{"formula": "Os", "sg": "#194", "case": "glide on (11-22) with slip vector 1/3[-1-123]", "xc": "LDA on r2SCAN geometries", "remark": "not checked against measurements", "γus (normal and lateral relaxation) [mJ/m²]": 3069}
{"formula": "TiAl3", "sg": "I4/mmm", "case": "slip by [010] on (001), between atomic planes 2.14 Å apart", "xc": "PBEsol on r2SCAN geometries", "remark": "not checked against measurements", "unstable stacking fault energy γ_usf with relaxation only normal to the slip plane [mJ/m²]": 1991}
{"formula": "SiC", "sg": "#216", "case": "glide on (111) with slip vector 1/6[11-2], glide set, p-type, free carriers 2×10²⁰ /cm³", "xc": "PBEsol on r2SCAN geometries", "remark": "not checked against measurements", "unstable stacking fault energy γ_usf with relaxation only normal to the slip plane [mJ/m²]": 2795, "γ-surface energy at the full slip vector, atoms relaxed only perpendicular to the slip plane [mJ/m²]": -5.4}
{"formula": "ZrN", "sg": "Fm-3m", "case": "slip by 1/2[1-10] on (110)", "xc": "RPBE on r2SCAN geometries", "remark": "not checked against measurements", "unstable stacking fault energy γ_usf with relaxation only normal to the slip plane [mJ/m²]": 1218}
{"formula": "CuAu", "sg": "#123", "case": "glide on (111) with slip vector 1/2[10-1]", "xc": "PBEsol on r2SCAN geometries", "remark": "not checked against measurements", "unstable stacking fault energy γ_usf with relaxation only normal to the slip plane [mJ/m²]": 302, "γ-surface energy at the full slip vector, atoms relaxed only perpendicular to the slip plane [mJ/m²]": 165}
{"formula": "BN", "sg": "#216", "case": "glide on (111) with slip vector 1/6[11-2], glide set, free-electron concentration of 2×10²⁰ cm⁻³", "xc": "r2SCAN meta-GGA", "remark": "not checked against measurements", "unstable stacking fault energy γ_usf with relaxation only normal to the slip plane [mJ/m²]": 3537, "normalized displacement at the GSFE curve maximum, with atoms relaxed only normal to the fault plane": 0.5, "peak restoring shear stress from the GSFE curve, normal-only relaxation [GPa]": 78.27, "γ-surface energy at the full slip vector, atoms relaxed only perpendicular to the slip plane [mJ/m²]": 218}
{"formula": "ZrSi2", "sg": "#63", "case": "glide by [100] on the (010) slip plane, glide-plane interlayer distance 1.54 Å, c the shortest and b the longest cell axis", "xc": "RPBE on r2SCAN geometries", "remark": "not checked against measurements", "unstable stacking fault energy γ_usf with relaxation only normal to the slip plane [mJ/m²]": 2026}
{"formula": "MoSi2", "sg": "#139", "case": "glide by [100] on the (011) slip plane, 1.00 Å between the planes across the cut, 3% out-of-plane tensile strain, constant-stress enthalpy including the work term of the normal load", "xc": "PBEsol on r2SCAN geometries", "remark": "not checked against measurements", "unstable stacking fault energy γ_usf with relaxation only normal to the slip plane [mJ/m²]": 1605}
{"formula": "C", "sg": "Fd-3m", "case": "slip by 1/2[1-10] on (110)", "xc": "HSE06 on r2SCAN geometries", "remark": "not checked against measurements", "unstable stacking fault energy γ_usf with relaxation only normal to the slip plane [mJ/m²]": 13266}
{"formula": "Ge", "sg": "Fd-3m", "case": "slip by 1/2[1-10] on (111), in the shuffle set", "xc": "PBEsol on r2SCAN geometries", "remark": "not checked against measurements", "γus (normal and lateral relaxation) [mJ/m²]": 1122}
{"formula": "CdSe", "sg": "#216", "case": "glide on (111) with slip vector 1/2[1-10], shuffle-set slip", "xc": "r2SCAN meta-GGA", "remark": "not checked against measurements", "unstable stacking fault energy γ_usf with relaxation only normal to the slip plane [mJ/m²]": 495, "normalized displacement at the GSFE curve maximum, with atoms relaxed only normal to the fault plane": 0.5, "peak restoring shear stress from the GSFE curve, normal-only relaxation [GPa]": 3.88}
{"formula": "PtAl2", "sg": "#225", "case": "glide on (001) with slip vector 1/2[110], glide plane in the 1.48 Å interlayer gap", "xc": "RPBE on r2SCAN geometries", "remark": "not checked against measurements", "unstable stacking fault energy γ_usf with relaxation only normal to the slip plane [mJ/m²]": 1796}